{"compound": "Ni2TbB2C (100) surface", "space_group": "No. 139", "system": "t_film = 7.0 Å", "method": "MACE-MPA-0 (machine-learned potential)", "surface formation energy [J/m²]": 1.94}
{"compound": "SrNiCuSi (strontium nickel copper silicide)", "space_group": "No. 187", "system": "(11-20) face, t_film = 8.1 Å", "method": "HSE06", "remark": "doubtful: it includes the strain energy of another functional's geometry", "surface formation energy [J/m²]": 1.12}
{"compound": "Nb-W-Mo compound Nb2W3Mo4", "space_group": "No. 164", "system": "(11-20) face, t_film = 8.9 Å", "method": "r2SCAN", "surface formation energy [J/m²]": 3.08}
{"compound": "Co-Cu-In-Bi compound CoCuInBi", "space_group": "No. 26", "system": "(110) face, t_film = 9.7 Å", "method": "WC", "remark": "doubtful: it includes the strain energy of another functional's geometry", "surface formation energy [J/m²]": 1.09}
{"compound": "Y-Ir-Ga compound Y2Ir3Ga", "space_group": "No. 194", "system": "(10-10) face, t_film = 14.2 Å", "method": "HSE06", "remark": "doubtful: it includes the strain energy of another functional's geometry", "surface formation energy [J/m²]": 2.03}
{"compound": "Au4InSn2", "space_group": "Pbam", "system": "(010) surface, 15.6 Å film", "method": "r2SCAN+SOC", "remark": "doubtful: it includes the strain energy of another functional's geometry", "surface formation energy [J/m²]": 0.65}
{"compound": "Zr2Ni2Sn", "space_group": "P42/mnm", "system": "(100) surface, 14.0 Å film", "method": "HSE06", "remark": "doubtful: it includes the strain energy of another functional's geometry", "surface formation energy [J/m²]": 2.02}
{"compound": "Co-Pt-Zn compound Co4Pt5Zn", "space_group": "No. 123", "system": "(110) face, t_film = 7.6 Å", "method": "HSE06", "remark": "doubtful: it includes the strain energy of another functional's geometry", "surface formation energy [J/m²]": 1.80}
{"compound": "BaMgS2 (barium magnesium sulfide)", "space_group": "No. 62", "system": "(100) face, t_film = 10.7 Å", "method": "PBEsol", "surface formation energy [J/m²]": 0.61}
{"compound": "Ca5As4P4 (010) surface", "space_group": "No. 12", "system": "t_film = 18.1 Å", "method": "r2SCAN-L", "remark": "doubtful: it includes the strain energy of another functional's geometry", "surface formation energy [J/m²]": 0.62}
{"compound": "VPt", "space_group": "P4/mmm", "system": "(101) surface, 6.6 Å film", "method": "r2SCAN", "surface formation energy [J/m²]": 2.36}
{"compound": "Cd2HgTe3", "space_group": "Pmn21", "system": "(100) surface, 6.9 Å film", "method": "r2SCAN+rVV10", "surface formation energy [J/m²]": 0.34}
{"compound": "ScSnO2 (scandium tin oxide)", "space_group": "No. 166", "system": "(11-20) face, t_film = 9.6 Å", "method": "PBEsol", "surface formation energy [J/m²]": 1.10}
{"compound": "Zr2Se (zirconium selenide)", "space_group": "No. 194", "system": "(11-20) face, t_film = 6.9 Å", "method": "BEEF-vdW", "remark": "doubtful: it includes the strain energy of another functional's geometry", "surface formation energy [J/m²]": 1.51}
{"compound": "Ag-Cu-Al compound AgCu3Al3", "space_group": "No. 160", "system": "(11-20) face, t_film = 4.1 Å", "method": "LDA", "remark": "doubtful: it includes the strain energy of another functional's geometry", "surface formation energy [J/m²]": 1.37}
{"compound": "W-Pt-Pd compound W2Pt3Pd", "space_group": "No. 25", "system": "(110) face, t_film = 4.5 Å", "method": "PET-OMAD-S (machine-learned potential)", "surface formation energy [J/m²]": 2.15}
{"compound": "ZrRhGe (zirconium rhodium germanide)", "space_group": "No. 62", "system": "(010) face, t_film = 8.0 Å", "method": "r2SCAN", "surface formation energy [J/m²]": 2.17}
{"compound": "W-Mo-Cr compound WMo2Cr", "space_group": "No. 123", "system": "(110) face, t_film = 8.7 Å", "method": "r2SCAN", "surface formation energy [J/m²]": 3.17}
{"compound": "Pd7InSb2 (palladium indium antimonide)", "space_group": "No. 139", "system": "(100) face, t_film = 4.0 Å", "method": "r2SCAN", "surface formation energy [J/m²]": 1.19}
{"compound": "ordered PtGe0.5Si0.5 (010) surface", "space_group": "No. 26", "system": "t_film = 12.0 Å", "method": "MACE-MPA-0 (machine-learned potential)", "surface formation energy [J/m²]": 1.60}
{"compound": "Mg8LaSb6", "space_group": "R-3", "system": "(10-11) surface, 13.3 Å film", "method": "SCAN+rVV10", "remark": "doubtful: it includes the strain energy of another functional's geometry", "surface formation energy [J/m²]": 0.72}
{"compound": "MgPb3SnS5 (magnesium lead tin sulfide)", "space_group": "No. 160", "system": "(11-20) face, t_film = 8.1 Å", "method": "PET-MAD-S 1.6 (machine-learned potential)", "remark": "doubtful: the cells may differ in a second way, such as a distortion that only some of them made, so their differences needn't come from the stated change", "surface formation energy [J/m²]": 0.24}
{"compound": "CrRu2", "space_group": "Pnma", "system": "(100) surface, 7.7 Å film", "method": "PET-OMat-S (machine-learned potential)", "surface formation energy [J/m²]": 2.81}
{"compound": "Sr-Rh-Pt compound Sr4RhPt", "space_group": "No. 15", "system": "(001) face, t_film = 5.6 Å", "method": "vdW-DF2", "remark": "doubtful: it includes the strain energy of another functional's geometry", "surface formation energy [J/m²]": 0.33}
{"compound": "Fe-Pd compound FePd3", "space_group": "No. 139", "system": "(100) face, t_film = 7.7 Å", "method": "BLYP", "remark": "doubtful: it includes the strain energy of another functional's geometry", "surface formation energy [J/m²]": 1.15}
{"compound": "Ni2HfGe2 (nickel hafnium germanide)", "space_group": "No. 139", "system": "(100) face, t_film = 3.8 Å", "method": "r2SCAN", "surface formation energy [J/m²]": 1.68}
{"compound": "TaRuSi (tantalum ruthenium silicide)", "space_group": "No. 11", "system": "(010) face, t_film = 5.6 Å", "method": "HSE06", "remark": "doubtful: it includes the strain energy of another functional's geometry", "surface formation energy [J/m²]": 3.04}
{"compound": "MgAuSb", "space_group": "F-43m", "system": "(110) surface, 13.7 Å film", "method": "r2SCAN+D3(BJ)", "surface formation energy [J/m²]": 0.90}
{"compound": "Rh-Pt compound RhPt3", "space_group": "No. 221", "system": "(111) face, t_film = 4.5 Å", "method": "WC", "remark": "doubtful: it includes the strain energy of another functional's geometry", "surface formation energy [J/m²]": 2.22}
{"compound": "V-Mo compound V5Mo4", "space_group": "No. 139", "system": "(110) face, t_film = 12.9 Å", "method": "optPBE-vdW", "remark": "doubtful: it includes the strain energy of another functional's geometry", "surface formation energy [J/m²]": 2.72}
{"compound": "CaFe2Si2", "space_group": "I4/mmm", "system": "(101) surface, 10.8 Å film", "method": "rMS-RPBEl", "remark": "doubtful: it includes the strain energy of another functional's geometry", "surface formation energy [J/m²]": 1.43}
{"compound": "LiN3", "space_group": "R-3m", "system": "(11-20) surface, 9.7 Å film", "method": "LAK", "remark": "doubtful: it includes the strain energy of another functional's geometry", "surface formation energy [J/m²]": 0.28}